| crystal | space group | case | theory | remark | result |
|---|---|---|---|---|---|
| orthorhombic Au3AgSn2(100) | #63 | film 12.0 angstroms in thickness | HSE06 | - | calculated band gap 0.00 eV |
| tetragonal Ti3Ni | #123 | - | PBEsol | - | volume 14.7 Å³ per atom |
| orthorhombic Ca2Ta25C27 | #71 | near pair | r2SCAN | doubtful | interaction energy of the pair (negative for attraction) 0.125 eV |
| α-CuI2O6 | - | copper-site manganese, substituted fraction x = 1/4 | BLYP | doubtful: the moment doesn't fit the electron count, so bands are partly filled on this k-mesh | net spin moment of the cell 5.538 μB; largest spin moment on one atom 4.230 μB |
| orthorhombic Co2Pd6Ni | #69 | - | EAM (force field) | - | volume 13.7 Å³ per atom |
| rhombohedral Cr3Fe | #166 | - | PBEsol | - | density of states within about 0.2 eV of the Fermi level 1.101 states/eV per atom; mean Fermi velocity 3.290 10⁵ m/s; spin polarisation near the Fermi level 29.23 %; shear modulus (Hill average) 123.2 GPa; Young's modulus (Hill average) 320.0 GPa; elastic constant C11 416.9 GPa |
| rhombohedral MoAl5 | #167 | aluminum-site silicon (next to 9 Al and 3 Mo), substituted fraction x = 1/40 | MACE-MPA-0 (machine-learned potential) | - | substitution energy 0.47 eV |
| Bi2OS2 | C2/m | - | SevenNet-0 (machine-learned potential) | - | formation energy -0.63 eV per atom |
| monoclinic Cs2PbSbH | #11 | - | PET-MAD-S 1.6 (machine-learned potential) | without LO-TO splitting | highest zone-center phonon frequency 1335 cm⁻¹ |
| InGa4PSb4 | R3m | (11-20) surface, 4.3 Å film | HSE06 | - | electron affinity 3.62 eV |
| tetragonal PrAsO4 (praseodymium(III) arsenate) | #88 | - | PBEsol+SOC | - | largest spin moment on one atom 1.834 μB; largest orbital moment on one atom, in size 1.378 μB |
| Ca2In8Sn | Cmmm | - | HSE06 | - | density of states within about 0.4 eV of the Fermi level 0.434 states/eV per atom |
| In2Al6AsSb7 | P3m1 | P substituting for Sb (site 6 of 7), 1 in 28 | r2SCAN | - | lattice constant a 4.366 Å; lattice constant c 28.76 Å; mean distance from the doped site to its 4 nearest neighbours 2.518 Å; change in volume per atom -1.070 % |
| monoclinic HfVO4 | #12 | vanadium-site bismuth, substituted fraction x = 1/6 | B3LYP | - | calculated widest gap near the Fermi level 2.598 eV; calculated gap between filled and empty levels 2.598 eV; net spin moment of the cell 4 μB; largest spin moment on one atom 0.792 μB |
| orthorhombic Mg2NiS4 | #74 | - | PBEsol | - | volume 18.5 Å³ per atom |
| fluorite-type platinum dialuminide | #225 | aluminum-site copper, substituted fraction x = 1/16 | r²SCAN+SOC | - | density of states within about 0.4 eV of the Fermi level 0.383 states/eV per atom |
| monoclinic Sc3FeSi3 | #12 | scandium-site tantalum (10-fold site), substituted fraction x = 1/18 | r²SCAN+SOC | - | density of states within about 0.4 eV of the Fermi level 0.571 states/eV per atom |
| cubic Nb6IrSn | #200 | tin-site lead, substituted fraction x = 1/4 | HSE06 | - | density of states within about 0.4 eV of the Fermi level 0.763 states/eV per atom |
| monoclinic MgGeO3 (magnesium metagermanate) | #11 | 2D slab, 1-layer-thick film | r²SCAN+D3(BJ) | - | electron affinity 3.80 eV |
| orthorhombic HfGeSi2O8 | #71 | neutral oxygen vacancy (next to 1 Ge, 1 Hf and 1 Si), periodic cell with 36 atoms | DD-r²SCANH | - | calculated widest gap near the Fermi level 4.744 eV; calculated gap between filled and empty levels 4.744 eV |
| tetragonal TiS2 (titanium(IV) sulfide) | #141 | sulfur-site selenium, substituted fraction x = 1/32 | PBEsol | - | lattice constant a 6.809 Å; lattice constant c 9.618 Å; mean distance from the doped site to its 3 nearest neighbours 2.540 Å; change in volume per atom 0.433 % |
| orthorhombic Cs2TlSb(010) | #44 | film 9.4 angstroms in thickness | r2SCAN | - | surface energy 0.25 J/m² |
| monoclinic ScIn6GaN8 | #12 | neutral gallium on the indium site (site 2 of 3), relative to the pure elements, supercell of 32 atoms | r2SCAN | doubtful: the cells may differ in a second way, such as a distortion that only some of them made, so their differences needn't come from the stated change | formation energy -0.11 eV |
| orthorhombic ZrTiO4 (zirconium titanate) | #26 | - | PBEsol | doubtful: two programs disagree under PBEsol | extinction coefficient at 193 nm 1.214 |